DFT results

ordered Cs1.5Rb1.5Bi (P3m1, #156), (11-20) face, 6.4 Å thick film | DFT-HSE06 | ionisation energy 1.97 eV
Cd2Hg2STe3 (Pmm2), neutral Te vacancy (site 2 of 3), 32-atom cell, from the pure elements | DFT (LDA) (remark: doubtful: it includes the strain energy of another functional's geometry) | E_f 2.01 eV
As2CaCu4 (R-3m, #166), Hg_Cu (next to 4 As and 6 Cu), 1 in every 16 substituted | DFT-PBEsol (remark: doubtful) | substitution energy 1.05 eV
Ge2PdTi2 (P4/mbm, #127), (1 0 0) face, 9.6 Å thick film | optB88-vdW | work function Φ 3.62 eV
Ta2VMoC2 (P3m1), neutral V-on-Mo antisite, 24-atom cell, from the pure elements | DFT-PBEsol | E_f -0.34 eV
AsBSi2 (I-42d, #122) | DFT-PBEsol | GH 83.26 GPa | E_Hill 200.0 GPa | elastic stiffness coefficient c11 197.5 GPa | elastic stiffness coefficient c12 67.95 GPa | elastic stiffness coefficient c13 70.40 GPa | elastic stiffness coefficient c33 190.9 GPa
GePdPt (P6_3mc, #186), neutral V_Pd, simulation box of 36 atoms | DFT-PBEsol | electronic density of states near the Fermi level (within about 0.4 eV) 0.355 states/eV per atom
HgISbTe (Cm, #8), (0 1 0) face, 10.6 Å thick film | rVV10 | ionisation energy 4.95 eV
LaPt (Cmcm, #63), (1 0 0) face, 7.9 Å thick film | DFT-r2SCAN | γ_surf 1.14 J/m^2
Cu3PdSn4Sr2 (P-4m2, #115), neutral Pd_Sn (site 2 of 3), simulation box of 30 atoms | DFT-r2SCAN | mean radial displacement of the defect's first coordination shell (positive outward) -0.015 Å | largest displacement of a host atom 0.152 Å
magnesium dicarbide (P4_2/mnm, #136) | DFT-r2SCAN | atomic volume 12.7 Å3/atom
Al4As2GaSb3 (Cm, #8), (0 1 0) face, 4.2 Å thick film | HISS+SOC | theoretical minimum direct energy gap 2.340 eV
CdPb2S5Sn2 (R-3m, #166), (11-20) face, 8.1 Å thick film | DFT-HSE06 | theoretical band gap 1.81 eV
AlGa2LaMg (I-4m2, #119), neutral Al_Mg, vs. pure elements, 25 atoms/cell | DFT-HSE06 (remark: doubtful: it includes the strain energy of another functional's geometry) | E_f -0.01 eV
Pt2S2SeTe (Cm), Bi substituting for Pt (next to 1 S, 2 Se and 3 Te), 1 in 12 | DFT (LDA) (remark: doubtful: it includes the strain energy of another functional's geometry) | substitution energy 1.12 eV
B-Ta2O5 (C2/c), (001) surface, 5.4 Å film | DFT-HSE06 | γ_surf 1.63 J/m^2